With HSE06, we obtain for As$_{N}$ in Al$_{7}$BN$_{8}$ (space group No. 8) (chemically ordered alloy, host site 2a with 1 B/3 Al coordination, d$_{avg}$ = 1.83 Å) (remark: this charge state isn't settled) a distance from the As atom to its nearest neighbour, B (charge -2) of 2.01 Å and a displacement of the As atom from the lattice site (charge -2) of 0.06 Å.